Simulation summary

Crystal  Space group  System  Functional  Remark  Result
MgSc₂Se₄ spinel  -  gap: HSE06, wavelength: 589, thickness: 500  an independent-particle absorption spectrum (r²SCAN, shifted to HSE06's gap)  -  calculated offset of the absorption edge above Eg 0.41 eV; n at 589 nm 2.81; birefringence Δn at 589 nm 0.000
Mg₄SeTe₃  Pmn2₁  gap: G0W0, wavelength: 589, thickness: 30  an independent-particle absorption spectrum (r²SCAN, shifted to G0W0's gap)  -  calculated offset of the absorption edge above Eg 0.03 eV; n at 589 nm 2.21; birefringence Δn at 589 nm 0.020
Ga₂Se₅  I4/m  gap: HSE06, wavelength: 800, thickness: 500  an independent-particle absorption spectrum (r²SCAN+rVV10, shifted to HSE06's gap)  -  calculated offset of the absorption edge above Eg 0.07 eV; n at 800 nm 3.42; birefringence Δn at 800 nm 0.907
AlInO₃  P6₃/mmc  -  an independent-particle absorption spectrum (r²SCAN+rVV10, shifted to HSE06's gap)  -  calculated offset of the absorption edge above Eg 0.35 eV; birefringence Δn at 589 nm 0.043; n at 589 nm 1.87
calcite-type AlBO₃  R3̄c  -  an independent-particle absorption spectrum (r²SCAN, shifted to HSE06's gap)  -  calculated offset of the absorption edge above Eg 0.60 eV; birefringence Δn at 589 nm 0.067; n at 589 nm 1.72
CdSb₄Te₇  P3̄m1  -  an independent-particle absorption spectrum (r²SCAN+D4, shifted to HSE06's gap)  -  calculated offset of the absorption edge above Eg 0.21 eV; birefringence Δn at 589 nm 0.881; n at 589 nm 5.50
distorted trirutile CrO₆Ta₂  -  gap: HSE06, wavelength: 193, thickness: 500  an independent-particle absorption spectrum (r²SCAN+U, shifted to HSE06's gap)  -  calculated offset of the absorption edge above Eg 0.20 eV; n at 193 nm 2.47; birefringence Δn at 193 nm 0.274
double perovskite MnNiO₆Sc₂  -  gap: G0W0, wavelength: 413, thickness: 200  an independent-particle absorption spectrum (r²SCAN+U, shifted to G0W0's gap)  -  calculated offset of the absorption edge above Eg 0.16 eV; n at 413 nm 3.26; birefringence Δn at 413 nm 0.633
AlO₆Sc₃  R3̄  -  an independent-particle absorption spectrum (r²SCAN, shifted to HSE06's gap)  -  calculated offset of the absorption edge above Eg 0.13 eV
O₁₃Sr₂Ti₆  C2/m  -  r²SCAN+U  -  calculated offset of the absorption edge above Eg 0.06 eV; birefringence Δn at 589 nm 0.442; n at 589 nm 2.01
CuO₆V₂  P1̄  gap: HSE06, wavelength: 589, thickness: 500  an independent-particle absorption spectrum (r²SCAN+U, shifted to HSE06's gap)  -  calculated offset of the absorption edge above Eg 0.41 eV; n at 589 nm 2.29; birefringence Δn at 589 nm 0.252
CuFeO₆Pr₂  P2₁/c  gap: HSE06, wavelength: 589, thickness: 30  an independent-particle absorption spectrum (r²SCAN+U, shifted to HSE06's gap)  4f levels left out  calculated offset of the absorption edge above Eg 0.43 eV; n at 589 nm 3.31; birefringence Δn at 589 nm 0.552